| crystal | space group | case | method | result | measured |
|---|---|---|---|---|---|
| PtNi3Ge2Si2 | Pm | - | PET-OMat-S (machine-learned potential) | formation energy from the elements -0.42 eV/atom | - |
| Hf2TaC3 | C2/m | 50% unlike-species pairs, C2/m ordering | r2SCAN | mean atomic volume 11.9 Å³/atom | - |
| Sn2Hg2Se3Te | Pmmm | - | PBE | formation energy from the elements -0.22 eV/atom | - |
| Ti3C2Ge | P63/mmc | - | PBEsol | mean atomic volume 12.0 Å³/atom | - |
| CeYCo6B4 | P6/mmm | (0001) biaxial strain, ε = -3% | PET-OMat-S (machine-learned potential) | mean atomic volume 10.6 Å³/atom | - |
| TiTaSi2 | P4/mmm | - | LDA | DOS within ~0.2 eV of EF 0.592 states/eV per atom; mean Fermi velocity ⟨vF⟩ 4.029 10⁵ m/s | - |
| thortveitite-type In2Si2O7 | - | [100] axis strained uniaxially by -2.4% | LDA | calculated band gap Eg 2.83 eV | - |
| stannite Ag2ZnSnTe4 | - | under uniaxial strain of -4.5% in the [001] direction, other dimensions fixed | PBEsol | average distance from each atom to its closest neighbor 2.647 angstrom; minimum first-shell distance around Ag 2.671 angstrom; first-shell Ag bond distance (max.) 2.671 angstrom | - |
| CuSbS2 | Pnma | - | HSE06 | calculated direct gap Eg,dir 1.813 eV | smallest direct gap = 1.6 eV (300 K, optical absorption) |
| NiSi2 | Fm-3m | at 4 GPa | r2SCAN | DOS within ~0.2 eV of EF 0.267 states/eV per atom; mean Fermi velocity ⟨vF⟩ 6.645 10⁵ m/s | - |
| TiPt2CoSi4 | Pm | - | PBE | Co-site bond length averaged over the 10 nearest neighbours 2.586 angstrom | - |
| MgZnO2 | R-3m | 38% unlike-species pairs, R-3m ordering | rigid-ion Morse (force field) | energy difference ΔE with respect to the R-3m arrangement having 25% dissimilar-atom pairs -0.118 meV atom⁻¹ | - |
| TiNb2CN2 | P3m1 | -1.2% uniaxial strain along [11-20] | SevenNet-l3i5 (machine-learned potential) | elastic strain energy 1.366 meV atom⁻¹; tension-positive uniaxial stress -3.432 GPa | - |
| Hf3CrN4 | C2/m | on the lattice of Ti3CrN4 | PBEsol | average distance from each atom to its closest neighbor 2.038 angstrom; Hf-site bond length averaged over the 6 nearest neighbours 2.103 angstrom | - |
| cubic Sr2Si | - | - | r2SCAN | ρ 3.037 g/cm^3; average distance from each atom to its closest neighbor 3.305 angstrom; length of lattice vector a 7.632 angstrom; Sr-site bond length averaged over the 4 nearest neighbours 3.305 angstrom | - |
| 1T-HfSe2 | - | - | PBE+D3(BJ) | mean atomic volume 24.3 Å³/atom | - |